{"compound": "otherwise H-covered Si(110)", "system": "gain peak (mostly the scissor of BH2 bonded to Si) in the infrared difference spectrum (after less before, reacting groups only, field normal to the surface, 20 cm-1 line width) of the step BH3(g) → BH2* + H* (at two bonded surface atoms (bare Si and bare Si)), 1.3 nm² cell", "method": "r2SCAN+rVV10", "remark": "the product may have lower forms", "ν̃_harm [1/cm]": 1128}
{"compound": "amorphous SiO2 with 4.1 OH per nm²", "system": "band of the antisymmetric Si-O stretch of OH bonded to Si (mixed with the bend of OH bonded to Si; motion of the slab's own bonds; one mode per cell) at the reacting site before the step O-H* + SiMe3Cl → O-SiMe3* + HCl, 1.5 nm² cell", "method": "r2SCAN+rVV10", "remark": "such values missed their lab check in r2SCAN+rVV10; one small patch, and a learned potential made the glass", "ν̃_harm [1/cm]": 1026, "harmonic band position after H → D exchange [1/cm]": 1006}